crystal, space group, system, theory, result
Pt3IrW4, Fmm2, -, DFT-PBEsol, density of states within about 0.2 eV of the Fermi energy 0.556 states/eV per atom
ReHf2S3Se3, Cm, (001) in-plane biaxial strain of -0.5%, r2SCAN+D3(BJ)-ATM, density of states within about 0.2 eV of the Fermi energy 0.173 states/eV per atom
Ca3Hg2As4, C2/m, on the lattice of Ca3Zn2As4, SOGGA, density of states within about 0.2 eV of the Fermi energy 0.157 states/eV per atom
NiNb, P4/mmm, in the NbPd lattice, LAK, density of states within about 0.2 eV of the Fermi energy 0.875 states/eV per atom; mean Fermi speed 4.627 10⁵ m/s; spin polarization P close to the Fermi level -7.93 %; largest atomic spin magnetic moment 0.588 Bohr magnetons